## Cu₂TlRbI₄ (I222, orthorhombic)
r2SCAN+rVV10 results
mean Bader atomic volume of rubidium: 27.7 Å³
mean Bader atomic volume of thallium: 33.0 Å³
mean Bader atomic volume of copper: 19.4 Å³
mean Bader atomic volume of iodine: 46.8 Å³

## PdFeSc₂C (P4/mmm, tetragonal)
r2SCAN results
mean ε2 over 800–2500 nm (interband only, no Drude term): 26

## MnMg₁₄CaO₁₆ (Pmmm, orthorhombic)
r2SCAN+U results
magnetic moment per atom: 0.00 Bohr magnetons per atom

## CsK2LaI6 (R3)
r2SCAN+rVV10 results
number of electrons in occupied 5p states per Cs atom: 6.0
Cs 5p-band center vs. VBM (occupied states): -7.02 eV
number of electrons in occupied 3p states per K atom: 6.0
K 3p-band center vs. VBM (occupied states): -12.36 eV
number of electrons in occupied 5d states per La atom: 1.7
number of electrons in occupied 4f states per La atom: 0.2